Calculated properties

Calculations on the Si-F pair (Si on Ru's site and F off-centre on a vacant Ru site) in Ru (P63/mmc) (96-site supercell, 3.23 Å apart, on lattice sites 2.65 Å apart, sharing no host neighbours, F beside 3 Ru) with r2SCAN (remark: this method missed its lab check on indium's pairs in Cu and Ag; may include binding to the vacancy beside F; the interaction reaches far, so further shells and periodic images may matter) yield a binding energy of the complex (positive if association is favoured) of 0.329 eV.
Calculations on the substitutional Al-Ti pair (both on Mo sites) in cubic Mo (Im$\bar{3}$m, cubic) (108-site supercell, r = 2.77 Å, lattice-site spacing 2.73 Å, no neighbours of the host in common) with r2SCAN (remark: this method missed its lab check on indium's pairs in Cu and Ag) yield a binding energy of the complex (positive if association is favoured) of -0.227 eV.